Simulation summary

crystal	space group	system	functional	remark	smallest-magnitude principal value of the ²⁹Si hyperfine tensor [MHz]	intermediate-magnitude principal value of the ²⁹Si hyperfine tensor [MHz]	largest-magnitude principal value of the ²⁹Si hyperfine tensor [MHz]
4H-carborundum	-	phosphorus substitutional on silicon complexed with a chlorine substitutional on carbon (P_Si–Cl_C), 4H polytype, charge -1, spin 1/2, on the hexagonal site of C and the quasi-cubic site of Si, about C1 symmetry, nucleus: Si with 4 C at 1.88 to 1.89 Å, 2.68 Å from the atom with the most spin	DFT-HSE06	the isotropic part lacks core polarization	-23.7	-23.9	-28.2
alpha-quartz silicon dioxide	-	lithium interstitial complexed with a boron substitutional on silicon (Li_i–B_Si), charge -1, spin 1/2, about C1 symmetry, nucleus: Si with 4 O at 1.60 to 1.63 Å, 3.17 Å from the atom with the most spin	DFT-HSE06	this charge is never the stable one; the isotropic part lacks core polarization	-30.7	-31.0	-38.0
diamond cubic elemental silicon	Fd-3m	substitutional zinc complexed with substitutional tellurium (Zn_Si–Te_Si), charge +1, spin 1/2, about Cs symmetry, nucleus: Si with 1 Zn at 2.32 Å and 3 Si at 2.34 Å, 4.04 Å from the atom with the most spin	DFT-HSE06	probably depends on the cell's size; rough, as it's sensitive to the k-mesh; the isotropic part lacks core polarization	7.76	11.1	11.9
zircon-type hafnium orthosilicate	-	hafnium vacancy complexed with antisite silicon on the hafnium sublattice (V_Hf–Si_Hf), charge -1, spin 1/2, about C1 symmetry, nucleus: Si with 4 O at 1.59 to 1.67 Å, part of the defect, 3.94 Å from the atom with the most spin	DFT-HSE06	the isotropic part lacks core polarization	0.23	0.24	-0.42
beta-trisilicon tetranitride	-	niobium substitutional on silicon (Nb_Si), charge 0, spin 1/2, about Cs symmetry, nucleus: Si with 4 N at 1.70 to 1.73 Å, 3.2 Å from the atom with the most spin	DFT-HSE06	the isotropic part lacks core polarization	-27.0	-27.2	-33.2
Si2N2O	Cmc21	Co on Si's site, charge -1, spin 2, about C1 symmetry, nucleus: Si with 1 O at 1.63 Å and 3 N at 1.68 to 1.74 Å, 2.96 Å from the atom with the most spin	DFT-HSE06	the isotropic part lacks core polarization	-0.43	-0.98	-2.02
hafnium zirconate (HfZrO4)	Pc	tungsten substitutional on hafnium complexed with a silicon substitutional on hafnium (W_Hf–Si_Hf), polar orthorhombic phase, Hf and Zr in alternate (001) planes, charge 0, spin 1, about C1 symmetry, nucleus: Si with 4 O at 1.65 to 1.70 Å, part of the defect, 4.15 Å from the atom with the most spin	DFT-HSE06	the isotropic part lacks core polarization	-0.17	-0.22	-0.96
zinc-blende GaP	F-43m	Si on Ga's site next to a vacancy of Ga, charge +1, spin 3/2, about Cs symmetry, nucleus: Si with 4 P at 2.26 to 2.29 Å, part of the defect, 5.97 Å from the atom with the most spin	DFT-HSE06	the ground state is unsure; the isotropic part lacks core polarization	-0.38	-0.68	-1.90
zircon (ZrSiO4)	-	fluorine substitutional on oxygen complexed with a fluorine substitutional on oxygen (F_O–F_O), charge +1, spin 1/2, about C2 symmetry, nucleus: Si with 4 O at 1.61 to 1.63 Å, 3.6 Å from the atom with the most spin, mean of 2 alike	DFT-HSE06	this charge is never the stable one; the isotropic part lacks core polarization	0.51	-0.85	1.31
zinc-blende SiGe	-	tantalum substitutional on silicon (Ta_Si), an ordered alloy, charge 0, spin 1/2, about D2d symmetry, nucleus: Si with 4 Ge at 2.39 to 2.41 Å, 3.97 Å from the atom with the most spin, mean of 8 alike	DFT-HSE06	the isotropic part lacks core polarization	-30.6	-30.7	-34.4